Computed values

We ran PBE0@PBE on trigonal Ga2InSb2As (P3m1) (at 6 GPa) and found that its computed Eg^dir is 1.627 eV. When orthorhombic BaTiO3 (+2% biaxial strain in the (100) plane) is calculated with DFT-PBEsol, the computed Eg^dir is 2.891 eV. Measurements on unstrained BaTiO3 (tetragonal, P4mm) find a smallest direct gap of 3.05 eV (single crystal, 298 K, from k^2 extrapolation, optical absorption edge). When B2 RbCl (+1% biaxial strain in the (110) plane, other dimensions held) is calculated with DFT-PBEsol, the computed Eg^dir is 4.930 eV. In experiments on unstrained RbCl (rock salt, Fm-3m), the band gap is 8.5 eV (mostly low-temperature values). We ran DFT-r2SCAN on tetragonal InGa2Sb3 (I-4m2) (-1.2% biaxial strain in the (100) plane) and found that its computed Eg^dir is 0.167 eV. When trigonal CdZnS2 (P3m1) (+3% uniaxial strain along [11-20]) is calculated with DFT-HSE06, the computed Eg^dir is 2.355 eV. We ran GW (G0W0 from PBE) on tetragonal ZrO2 (-1% biaxial strain in the (110) plane) and found that its computed Eg^dir is 5.558 eV. Experimentally, ZrO2 (tetragonal, P42/nmc) has a smallest direct gap of 5.87 eV (film, nanostructure, 5 nm layers in Al2O3 nanolaminate, Al2O3 absorption subtracted, optical transmission and reflection). We ran WC on a nanosheet of HfZrSn2S8 and found that its computed Eg^dir is 1.494 eV. When trigonal YScInN3 (P3m1) (-3% uniaxial strain along [0001]) is calculated with GW (G0W0 from PBE), the computed Eg^dir is 2.960 eV.